Compound & Case & Method & Remark & Result \\
\hline
amorphous In-Ga-Zn oxide (In:Ga:Zn = 4:1:1) & H on metal at an O vacancy holding two H (charge 0) & HSE06 on r²SCAN geometries & such values missed their lab check, which had only other elements; a learned potential made the glass; some sites include a lasting rearrangement of the glass & size of the quadrupole coupling C_Q of ²H (mean over 14 sites) 0.053 MHz; size of the quadrupole coupling C_Q of ²H (lowest of 14 sites) 0.017 MHz; size of the quadrupole coupling C_Q of ²H (highest of 14 sites) 0.079 MHz; scatter (1σ) of the size of the quadrupole coupling C_Q of ²H (over 14 sites) 0.019 MHz; size of the quadrupole coupling C_Q of ²H (mean over the 7 sites where it's bonded to 2 In) 0.061 MHz; size of the quadrupole coupling C_Q of ²H (mean over the 3 sites where it's bonded to 3 In) 0.029 MHz \\
non-crystalline In-Zn oxide of metal composition In:Zn = 5:1 & H on metal at interstitial H (charge -1) & LAK on r²SCAN geometries & such values missed their lab check, which had only other elements; a learned potential made the glass; some sites aren't minima in HSE06; some sites include a lasting rearrangement of the glass; most sites probably have a lower form & size of the quadrupole coupling C_Q of ²H (mean over 30 sites) 0.054 MHz; size of the quadrupole coupling C_Q of ²H (lowest of 30 sites) 0.028 MHz; size of the quadrupole coupling C_Q of ²H (highest of 30 sites) 0.102 MHz; scatter (1σ) of the size of the quadrupole coupling C_Q of ²H (over 30 sites) 0.017 MHz; size of the quadrupole coupling C_Q of ²H (mean over the 17 sites where it's bonded to 2 In) 0.057 MHz; size of the quadrupole coupling C_Q of ²H (mean over the 5 sites where it's bonded to 3 In) 0.050 MHz \\
amorphous InGaZnO4 (cooled at 3 K/ps) & H on metal at an O vacancy holding one H (charge +1) & HSE06 on r²SCAN geometries & such values missed their lab check, which had only other elements; a learned potential made the glass; some sites include a lasting rearrangement of the glass & size of the quadrupole coupling C_Q of ²H (mean over 24 sites) 0.059 MHz; size of the quadrupole coupling C_Q of ²H (lowest of 24 sites) 0.029 MHz; size of the quadrupole coupling C_Q of ²H (highest of 24 sites) 0.102 MHz; scatter (1σ) of the size of the quadrupole coupling C_Q of ²H (over 24 sites) 0.018 MHz \\
amorphous In-Ga-Zn oxide (In:Ga:Zn = 5:1:6) & hydroxyl's H at an O vacancy holding two H (charge +2) & LAK on r²SCAN geometries & such values missed their lab check, which had only other elements; a learned potential made the glass; some sites include a lasting rearrangement of the glass & size of the quadrupole coupling C_Q of ²H (mean over 7 sites) 0.198 MHz; size of the quadrupole coupling C_Q of ²H (lowest of 7 sites) 0.106 MHz; size of the quadrupole coupling C_Q of ²H (highest of 7 sites) 0.283 MHz; scatter (1σ) of the size of the quadrupole coupling C_Q of ²H (over 7 sites) 0.066 MHz \\
amorphous oxide with a metal composition of In:Ga:Zn = 2:1:2 & hydroxyl's H at an O vacancy holding two H (charge +2) & LAK on r²SCAN geometries & such values missed their lab check, which had only other elements; a learned potential made the glass; some sites aren't minima in HSE06; some sites include a lasting rearrangement of the glass & size of the quadrupole coupling C_Q of ²H (mean over 7 sites) 0.220 MHz; size of the quadrupole coupling C_Q of ²H (lowest of 7 sites) 0.149 MHz; size of the quadrupole coupling C_Q of ²H (highest of 7 sites) 0.274 MHz; scatter (1σ) of the size of the quadrupole coupling C_Q of ²H (over 7 sites) 0.046 MHz \\